Simulation summary

HSE06 ΔSCF on r²SCAN+rVV10 geometries gives a surface O atom (bonded to H and Hf, and to Zn of the adsorbate; donating an H bond to O; 0.1 Å below the adsorbate-free surface's top heavy atom) beside the adsorbed product of the step O-H* + ZnEt2 → O-ZnEt* + C2H6 on amorphous HfO$_{2}$ with a surface OH density of 6.7 nm⁻² (areal coverage of 0.84 per square nanometer) (remark: its lab check passed, but had no case like this; one small patch, and a learned potential made the glass; the product may have lower forms) a core-level O 1s binding energy (from the vacuum level of the adsorbate-free surface, calibrated to one measured line) of 535.70 eV and a core-level O 1s binding-energy shift (relative to the substrate's own line) of 1.35 eV.
HSE06-D3(BJ)//r²SCAN+rVV10 predicts that the reaction Ga(CH3)3(g) + NH2* → NH(Ga(CH3)2)* + CH4(g) (exchange with a surface group; the two bonds swap partners) at a surface In atom on otherwise clean InN(10-10) (a neighbouring N bears H, 1.61 nm² cell) (remark: not checked against measurements; the surface rearranged as it relaxed) has an adsorption energy before reaction (negative if bound) of -2.11 eV, a reaction energy (from the separated reactants to the separated products) of -1.25 eV, a reaction energy (from the separated reactants to the adsorbed products, before desorption) of -1.37 eV and a desorption energy of the gaseous product of 0.12 eV.
r²SCAN on HSE06 geometries predicts that Al on Ga's site next to Ti on Ga's site in β-Ga2O3 (space group C2/m) (charge 0, spin 1/2, on the Ga site with 6 O at a mean 2.00 Å and the Ga site with 6 O at a mean 2.00 Å, about C1 symmetry, nucleus: Ga with 4 O at 1.83 to 1.87 Å, 3.44 Å from the atom with the most spin) (remark: rough, as it's sensitive to the k-mesh; the isotropic part lacks core polarization; in a test radical the isotropic part was over 25% off the all-electron value) has an isotropic ⁶⁹Ga hyperfine coupling a of 9.25 MHz and an axial ⁶⁹Ga hyperfine coupling b (A∥ = a + 2b) of 0.56 MHz.
DFT-HSE06 predicts that an interface-adjacent O vacancy for o-HfO$_{2}$(100) on a-Al$_{2}$O$_{3}$ (depth 5.8 Å in o-HfO$_{2}$ (from interface 2), 3-fold Hf-coordinated site) (remark: one site in one model) has a net spin moment (charge state -2) of 0.00 μB and a shortest distance across the vacancy, Hf-Hf (charge state -2) of 3.08 Å.
DD-RSH-CAM gives interstitial Pt in HfZrO4 (space group Cmmm) (remark: a lower state may be missing; spin-orbit coupling matters here, and is left out; less sure for a partly filled d or f shell; this method missed its lab check) a transition level above valence band (+4/+2) of 2.72 eV, a transition level below conduction band (+4/+2) of 3.80 eV, a transition level above valence band (+2/0) of 3.75 eV, a transition level below conduction band (+2/0) of 2.77 eV, a transition level above valence band (0/-2) of 5.11 eV and a transition level below conduction band (0/-2) of 1.41 eV.
binary-encounter-Bethe (BEB) theory on G0W0 levels//ωB97X-D3(BJ) predicts that gaseous Cu(hfac) (name: (hexafluoroacetylacetonato)copper) (remark: not checked against measurements) has an electron-impact ionization rate coefficient (Maxwellian electrons, kT = 2 eV) of 2.6e-16 m³/s, an electron-impact ionization rate coefficient (Maxwellian electrons, kT = 3 eV) of 2.2e-15 m³/s, an electron-impact ionization rate coefficient (Maxwellian electrons, kT = 5 eV) of 1.7e-14 m³/s and an electron-impact ionization rate coefficient (Maxwellian electrons, kT = 10 eV) of 1.1e-13 m³/s.
DFT-HSE06 gives a rhenium dopant on a tantalum site (Re$_\text{Ta}$) in orthorhombic tantalum(V) nitride (space group Cmcm) (8f Wyckoff site, 6 N neighbours at a mean 2.09 Å, elemental reservoirs) (remark: a hybrid suits this metal reservoir poorly; not checked against measurements) a formation energy with Fermi level in mid gap of 3.79 eV, a most stable charge with Fermi level in mid gap of 2 e, a formation energy with Fermi level at valence band top (charge +2) of 1.52 eV, a formation energy with Fermi level at valence band top (charge +1) of 2.87 eV, a formation energy with Fermi level at valence band top (charge 0) of 4.56 eV and a formation energy with Fermi level at valence band top (charge -1) of 6.58 eV.
DD-r²SCAN predicts that a hydrogen–hydrogen defect pair (H$_\text{i}$–H$_\text{i}$) in β-silicon nitride (space group P6$_{3}$/m) (M$_{tot}$ = 1 μ_B at q = -1, M$_{tot}$ = 0 μ_B at q = -2, metastable state at q = -1) (remark: one charge is never the lowest (negative U); the pair isn't bound at some charges; such values missed their lab check) has a relaxation energy (charge -1, from the geometry of charge -2) of 1.08 eV, a Huang Rhys factor (charge -1, from the geometry of charge -2) of 15, an effective phonon energy (charge -1, along the -1/-2 configuration coordinate) of 68 meV, a relaxation energy (charge -2, from the geometry of charge -1) of 1.82 eV, a Huang Rhys factor (charge -2, from the geometry of charge -1) of 21 and an effective phonon energy (charge -2, along the -1/-2 configuration coordinate) of 84 meV.
ωB97M-V/SMD//B3LYP-D4 gives the first transition state for Ga-N bond cleavage by HF with H$_{3}$O⁺ in the GaN cluster model Ga(OH)F(H$_{2}$O)-NHGa(OH)$_{2}$(H$_{2}$O) in water (3 further explicit waters, etchant at 1 mol/L, its parts already together, a path on which the metal first binds the new group; at this point: Ga-F forms) a Ga-N Wiberg bond order (bond to the leaving group) of 0.54, an intrinsic atomic orbital charge on the central Ga of 1.37 e, an intrinsic atomic orbital charge on the leaving N of -0.94 e and a Ga-F Wiberg bond order (forming bond) of 0.09.
HSE06 (partly with r²SCAN force constants) + T-matrix and Boltzmann transport gives interstitial Mg in wurtzite ZnO (space group P63mc) (charge +2, no free-carrier scattering, averaged over directions) (remark: the same calculation in r2SCAN missed its lab check on dopants that give free carriers; the defect's scattering is probably a little low; rough, as an atom is too loosely held to be harmonic) a threshold defect concentration (lowering the lattice thermal conductivity at 300 K by 10%) of 9.3e+18 cm⁻³ and a threshold defect concentration (lowering the lattice thermal conductivity at 300 K by 50%) of 1.2e+20 cm⁻³.
r²SCAN+rVV10//rev-vdW-DF2 gives the reaction Co(tmeda)(C2H5)Cl* → Co(tmeda)Cl* + C2H5* on Co(0001) (tmeda: tetramethylethylenediamine) (remark: the same calculation in rev-vdW-DF2 missed its lab check; the path may rise further; the barrier may be far too high, as the path may not begin at the reactant's lowest pose; only an estimate, as no saddle converged) an activation barrier from the adsorbed reactant of 1.17 eV.
CCSD(T)//ωB97X-D3(BJ) gives SiH$_{2}$(OCH$_{3}$)$_{2}$ + AlH$_{3}$ → SiH$_{3}$OCH$_{3}$ + AlH$_{2}$(CH$_{3}$O) (gas-phase ligand exchange) (remark: not checked against measurements; the saddle lies below the separated products) an activation enthalpy at 298 K (from separated reactants, singlet path) of -49.7 kJ/mol.
rev-vdW-DF2 gives AlCpCl adsorbed on Al-terminated NiAl(100) (remark: an adsorbate's ring lies on the surface, and has nearly left its metal) a shortest bond from adsorbate Al to surface Al of 2.54 Å, a shortest bond from adsorbate C to surface Al of 2.03 Å, a shortest bond from adsorbate Cl to surface Al of 2.37 Å, a longest C-C bond length within the adsorbate of 1.57 Å, a Al-C bond length within the adsorbate of 1.97 Å and a Al-Cl bond length within the adsorbate of 2.34 Å.
DD-PBE0 on HSE06 geometries gives a fluorine–strontium defect pair (F$_\text{O}$–Sr$_\text{Zr}$) in m-zirconia (charge 0, spin 1/2, on the O site with 3 Zr at a mean 2.09 Å, about C1 symmetry, nucleus: Zr with 7 O at 2.04 to 2.31 Å, 3.94 Å from the atom with the most spin) (remark: this charge is never the stable one) a net spin on the atom (in its Voronoi cell) of 0.007 electrons.
B3LYP-D4/C-PCM predicts that the second intermediate along the pathway by which H$_{3}$PO$_{4}$ breaks the Si–O bond of Si(OSiH$_{3}$)F$_{2}$-OSiH$_{3}$ (a cluster representing SiO$_{2}$) in water (3 further explicit waters, etchant at 1 mol/L, associative path; at this point: adduct) has a Si-O distance (bond to the leaving group) of 1.635 Å.
G0W0@ωB97X-D3(BJ)//ωB97X-D3(BJ) predicts that gaseous Y(iPr-fmd)2 (name: bis(N,N'-diisopropylformamidinato)yttrium) (remark: not checked against measurements) has a binding energy of occupied level 1 (counted from the highest, with levels of like energy grouped) of 4.4 eV, a binding energy of occupied level 2 (counted from the highest, with levels of like energy grouped) of 7.8 eV, a binding energy of occupied level 3 (counted from the highest, with levels of like energy grouped) of 8.0 eV, a binding energy of occupied level 4 (counted from the highest, with levels of like energy grouped) of 9.6 eV, a binding energy of occupied level 5 (counted from the highest, with levels of like energy grouped) of 10.5 eV and a binding energy of occupied level 6 (counted from the highest, with levels of like energy grouped) of 11.0 eV.